Formula; Symmetry; Case; Method; Mean in-plane tensile surface stress [N/m]
Ta₄Rh₅ (110); I4/mmm, No. 139; top layer half a layer of Rh, then 2 Ta; r2SCAN; 2.3
Cu₂MnAl Heusler alloy (110); Fm3̄m, No. 225; top layer Cu₂MnAl, then Cu₂MnAl; r2SCAN; 1.8